Computed values

RPBE run on Ta at the grain boundary of a Σ5 (001) twist bicrystal of fcc Rh, areal solute density 1.38 atoms/nm² (remark: the same calculation in r2SCAN missed its lab check) finished: ΔE_seg of the lowest-energy segregation site vs. the most stable bulk Rh site (negative = favourable) = -0.17 eV